First-principles data

formula  case  method  remark  result
a free-standing (011) film of 8 cation layers cut from polar orthorhombic (Pca21) ZrO2  polar axis c, at -3% biaxial strain, bare  r2SCAN+rVV10  not checked against measurements; it may have no barrier to the lower form; only metastable  bulk-normalized polar displacement at the slab center (component along the bulk polarization) 64 %; in-plane cation–anion polar displacement magnitude δ$_{∥}$ at the film center 0.217 angstrom; out-of-plane cation displacement relative to the anions at the slab centre (towards the positive face) 0.080 angstrom
amorphous In-Ga-Zn oxide (In:Ga:Zn = 3:1:2)  In atom (bonded to 5 O; 3.98 Å from the defect) at an O vacancy holding one H (charge -1; as H on metal; the missing O was bonded to 1 In and 3 Zn; nearest metals Zn at 1.7 Å, Zn at 1.9 Å, In at 2.0 Å, Zn at 2.1 Å and Zn at 3.3 Å)  DFT (r2SCAN)  such values missed their lab check, which had only other elements; a learned potential made the glass; it may ionize in a larger cell; metals trap two of the electrons, and in HSE06 such forms are almost never as stable as charge +1  quadrupole coupling constant C_Q of ¹¹⁵In 254 MHz; quadrupolar asymmetry parameter η$_{Q}$ 0.23
reaction AlFI$_{2}$* → AlFI* + I* on Al-terminated D023-ZrAl$_{3}$(110)  -  rev-vdW-DF2  this method puts whole depositions too far uphill  reaction energy with each species adsorbed separately 0.02 eV
rutile GeO$_{2}$  $\mathrm{Al_{Ge}}$-$\mathrm{Si_{Ge}}$ complex, charge 0, spin 1/2, about Cs symmetry, nucleus: O with 3 Ge at 1.89 to 1.90 Å, 2.7 Å from the atom with the most spin, mean of 2 alike  hybrid DFT (HSE06)  -  Fermi contact hyperfine coupling a$_{iso}$ of ¹⁷O -2.06 MHz; anisotropic ¹⁷O hyperfine coupling constant b (A∥ = a + 2b) -3.91 MHz; ¹⁷O quadrupole coupling constant 7.75 MHz; electric field gradient asymmetry parameter 0.19; integrated spin magnetization in the atom's Voronoi volume 0.019 electrons; integrated p spin density inside the atomic PAW sphere 0.017 electrons
m-HfO$_{2}$  $\mathrm{Br_{O}}$, charge +2, spin 1/2, on the O site with 3 Hf at a mean 2.08 Å, about C1 symmetry, nucleus: O with 3 Hf at 2.08 to 2.14 Å, 5.29 Å from the atom with the most spin  DD-PBE0 on HSE06 geometries  this charge is never the stable one  Fermi contact hyperfine coupling a$_{iso}$ of ¹⁷O -5.18 MHz; anisotropic ¹⁷O hyperfine coupling constant b (A∥ = a + 2b) -3.94 MHz; ¹⁷O quadrupole coupling constant 2.23 MHz; integrated spin magnetization in the atom's Voronoi volume 0.025 electrons
pre-reaction complex of the gas-phase protolysis PtH$_{2}$F$_{4}$ + H$_{2}$ → PtH$_{3}$F$_{3}$ + HF  multiplicity = 1  ωB97X-D3(BJ)  -  Pt-F bond length (bond that breaks during the reaction) 2.09 angstrom; Mayer bond order of the reaction's scissile Pt–F bond 0.39; scissile H–H bond distance 0.76 angstrom; Mayer bond index of the scissile H–H bond 0.98; Pt–H distance (bond formed in the reaction) 3.42 angstrom; Mayer bond order of the Pt–H bond formed in the reaction 0.00
MgO  $\mathrm{Na_{Mg}}$-$\mathrm{V_{O}}$ complex, charge 0, spin 1/2, about C4v symmetry, nucleus: Na with 5 O at 2.21 to 2.22 Å, part of the defect, 4.27 Å from the atom with the most spin  hybrid DFT (HSE06)  the isotropic part lacks core polarization  smallest-magnitude principal value of the ²³Na hyperfine tensor 35.3 MHz; principal ²³Na hyperfine coupling constant (intermediate in magnitude) 35.3 MHz; principal ²³Na hyperfine coupling constant (largest in magnitude) 55.6 MHz
(100) surface of AgCl  reaction Ag* + Cl* + CH3OH(g) → Ag vacancy + Ag(OCH3)(g) + HCl(g) at a top Ag atom (originally bonded to 4 Cl), simulation cell with a 1.81 nm² cross-section parallel to the surface  ωB97M-V//r2SCAN+rVV10  r2SCAN+rVV10 missed its lab check on which materials etch; the whole slab distorted, so it may not be the real surface  overall reaction energy, normalized per atom removed 4.82 eV
atomic O on the Si-terminated IrSi(011) surface  axes b < a < c, the most weakly bound atom of an adsorbed layer of 10.2 O atoms/nm² (8 per cell), with the others left on the surface, most stable site  rev-vdW-DF2  the layer reconstructs the surface, and other reconstructions may be lower  Δr$_{max}$ of the host atoms (due to all O in the cell) 3.02 angstrom; O-induced host strain energy (supercell total for all O atoms) 10.38 eV
aqueous cleavage of the Si-H bond of SiH(CH3)2-H (a cluster model of hydrogen-rich SiC or SiCO) by F⁻  explicit solvation by 3 further H2O, 1 mol dm⁻³ etchant, by an associative mechanism  LC-ωPBE-D3(BJ)/SMD//B3LYP-D4  this method missed its lab check  activation free energy at 25 °C (largest rise from the reactants or any earlier minimum) 111.8 kJ mol⁻¹; log10 k (Eyring, per bond, k in s⁻¹, 25 °C, 1 M etchant) -6.8
a bilayer of WSSe (Se-W-S from the bottom) on WSSe (S-W-Se from the bottom) midway between AbA BcB and AbA CaC stacking  at -4% biaxial strain, sites lettered from the bottom, anions in capitals  optB86b-vdW  not checked against measurements; sensitive to the choice of valence shells  energy relative to AbA BcB stacking 11.48 meV per unit cell; vertical separation between the closest atomic planes of neighboring layers 3.400 angstrom
vitreous MgSiO$_{3}$  reaction Si-O + H2 → Si-H + H-O of one molecule with one Si-O bond, single typical site, bond length 1.63 Å, target Si coordination: 4 O, leaving O coordination: 1 Si and 2 Mg, angles to the bond at O: 117°, 125°  r2SCAN+rVV10  a learned potential made the glass; other bonds change too  ΔE$_{ZPE}$ for the reaction (starting from the free gas and the empty glass) 0.24 eV
interstitial O near the a-Al$_{2}$O$_{3}$/a-SiO$_{2}$ interface  0.3 Å into the amorphous SiO2 from interface 2, bonded to 1 Al + 1 O + 1 Si at charge 0, bonded to 3 Al at charge -2  hybrid DFT (HSE06)  one site in one model; its depth differs with its charge; this method missed its lab check; includes rebonding  configuration-coordinate difference ΔQ between the 0 and -2 charge states 17.1 amu^½ Å
N vacancy near the interface of Al$_{0.5}$Ga$_{0.5}$N strained in-plane to the GaN(0001) lattice  3.6 Å into the GaN from interface 2 (N-face (000$\bar{1}$) GaN against Al$_{0.5}$Ga$_{0.5}$N), site bonded to 4 Ga  HISS  one site in one model; a metastable level in HSE06; the same calculation in HSE06 missed its lab check  E$_{t}$ − E$_{v}$ (+3/+2), GaN 0.94 eV; E$_{t}$ − E$_{v}$ (+2/+1), GaN 0.86 eV
Ru/o-HfO$_{2}$/Ru stack in short circuit ((111)-oriented Pca2_1 film, (0001)-oriented metal)  6 cation planes thick, hcp Ru strained to fit the film, abrupt single-domain model, polarization counted from cubic fluorite, polarized from bottom to top, with one O vacancy just under cation plane 2 from the bottom (by its place in the cubic fluorite), on a site that is threefold in the bulk, one per 45 Å², neutral cell  r2SCAN+rVV10  not checked against measurements; includes a local reversal of the film's polarization; the defect may be spread over several sites; includes a slide or shear of the stack  uncorrected vacancy formation energy referenced to O$_{2}$ at 0 K 5.37 eV
bare Si(100) p(2×2) surface with tilted dimers  Zr atom (bonded to 4 N, and to 2 Si of the surface) of intact adsorbed Zr(NEtMe)4, surface coverage 0.42 nm⁻²  r2SCAN ΔSCF on r2SCAN+rVV10 geometries  not checked against measurements; partly dissociated, with a bond stretched by over 18%; less sure for a transition metal in a compound  initial-state part of the Zr 3d5/2 shift (relative to Zr bonded to 4 N in gaseous Zr(NEtMe)4) 2.77 eV
aqueous conversion of [Cu(C6H5O3)(H2O)4]⁺ (octahedral, doublet, ligand bound by 1 carbonyl O and 1 phenolic O) to [Cu(C6H5O3)(H2O)2]⁺ (square planar, doublet, ligand bound by 1 carbonyl O and 1 phenolic O)  balanced by liquid water; ligand, in any protonation state: maltolate  PBE0-D3(BJ)/SMD//B3LYP-D4 with no outer waters  not checked against measurements  standard ΔG at 25 °C -3.2 kJ mol⁻¹
CpRu(CO)2(C2H5)(ads) → CpRu(CO)2(CHCH3)(ads) + H(ads) on Ru(10$\bar{1}$5) at a C$_{2}$H$_{5}$ precoverage of 4.1 nm⁻²  1.69 nm² of surface per periodic cell  rev-vdW-DF2  this method missed its lab check on clean surfaces' barriers  activation barrier relative to the adsorbed reactant 0.05 eV
surface reaction SiH$_{4}$* → SiH$_{3}$* + H* over Ir(111) in the presence of 1.9 adsorbed acac groups per nm²  1.61 nm² cell, acac: acetylacetonate  optB88-vdW//rev-vdW-DF2  the same calculation in rev-vdW-DF2 missed its lab check on clean surfaces' barriers; an adsorbed state may be short-lived; it may split as it lands; the path may rise further; only an estimate, as no saddle converged  activation barrier relative to the adsorbed reactant 0.16 eV
non-crystalline In–Ga–Zn oxide with [In]:[Ga]:[Zn] = 2:3:1  Ga atom (bonded to 5 O; to 4 O without the defect; 3.69 Å from the defect) at an O vacancy with one H 2.9 Å away (charge -1; as H on metal; the missing O was bonded to 2 In and 2 Ga; the metals nearest to the vacant site are Zn at 0.9 Å, In at 2.2 Å, In at 2.4 Å, Ga at 2.6 Å and Zn at 3.4 Å)  DFT (r2SCAN)  not checked against measurements; a learned potential made the glass; metals trap two of the electrons, and in HSE06 such forms are almost never as stable as charge +1; without the cell's charged background, about 0.2 eV higher per unit of positive charge; with the core hole its sign may differ  initial-state gallium 1s core-electron binding energy minus its mean value in the film without defects -0.07 eV; defect-induced initial-state shift in the Ga 1s binding energy of the same atom -0.20 eV
bare In0.5Ga0.5As(110)  etch step *GaBr2 + Br2(g) → *GaBr2-Br + Br (on 1 As), where Br is shared with In (Br2 splitting its Br-Br bond; once the site has reacted with 2 Br2), 1.46 nm² cell  r2SCAN+rVV10  not checked against measurements; the alloy is an ordered stand-in; the reference surface relaxed to a lower form  adsorption energy of the unreacted molecule (negative = exothermic) -0.37 eV; E(product) − E(separated reactants) -2.39 eV
a-InZnO (In:Zn = 1:5)  O atom (bonded to 3 In and 1 Zn; to 2 In and 2 Zn without the defect; 3.80 Å from the defect) at interstitial H (charge -1; as a hydroxyl; nearest metals Zn at 2.3 Å, Zn at 2.3 Å, Zn at 2.6 Å, In at 2.6 Å and In at 2.6 Å)  LAK on r2SCAN geometries  such values missed their lab check; a learned potential made the glass; metals trap two of the electrons, and in HSE06 such forms are almost never as stable as charge +1  ¹⁷O quadrupolar coupling constant C_Q 1.71 MHz
amorphous In-Ga-Zn oxide (In:Ga:Zn = 1:1:2)  In atom (bonded to 4 O; 3.97 Å from the defect) at an O vacancy (charge 0; the missing O was bonded to 2 In and 1 Ga; nearest metals Ga at 1.5 Å, In at 1.7 Å, In at 2.2 Å, Ga at 3.3 Å and Ga at 3.5 Å)  DFT (r2SCAN)  such values missed their lab check, which had only other elements; a learned potential made the glass  quadrupole coupling constant C_Q of ¹¹⁵In 272 MHz; quadrupolar asymmetry parameter η$_{Q}$ 0.82
AlN  Al-site vanadium, spin-polarized, total moment 1 μB at charge state +1 and 2 μB at charge state 0  hybrid DFT (HSE06)  such values missed their lab check  reorganisation energy λ for q = +1, starting at the q = 0 equilibrium geometry 0.82 eV; HR factor, q = +1, starting at the q = 0 geometry 9.0; effective phonon energy at charge +1, +1/0 configuration coordinate 85 meV; reorganisation energy λ for q = 0, starting at the q = +1 equilibrium geometry 0.83 eV; HR factor, q = 0, starting at the q = +1 geometry 9.5; effective phonon energy at charge 0, +1/0 configuration coordinate 81 meV